Simulation summary

Task: estimate the DFT (r2SCAN) result for the (001) surface of ScInS3 [No. 70].
Answer: surface energy 0.5 J/m²

Task: estimate the DFT (r2SCAN) result for the (013) surface of TiNiSi-type MnNiSi.
Answer: work function 4.6 eV